First-principles data

A 2D form of HfSSe was studied in hybrid DFT (HSE06), where its calculated E_g (direct) equals 2.388 eV.
HfSi2O6 in C222 (uniaxially strained by -2% along [010]) was studied in DFT-PBE, where its conduction-band effective mass equals 0.57 m₀.